Simulation summary

| Crystal | System | Method | Remark | C_Q(¹¹⁵In) [MHz] |
|---|---|---|---|---|
| amorphous-phase InGaZnO<sub>4</sub> | In atom (bonded to 6 O; 3.46 Å from the defect) at interstitial H (charge -1; as H on metal; nearest metals Zn at 1.6 Å, In at 2.1 Å, Zn at 2.8 Å, In at 3.0 Å and Ga at 3.3 Å) | HSE06 on r2SCAN geometries | such values missed their lab check, which had only other elements; a learned potential made the glass; usually not the lowest form at this charge; the sign means little, as η is near 1 | 208 |